[WC] ScNiAl2 (space group P4/mmm) (remark: doubtful: it includes the strain energy of another functional's geometry): energy of mixing from ScAl and NiAl in the Pm-3m structure = 129.1 meV/atom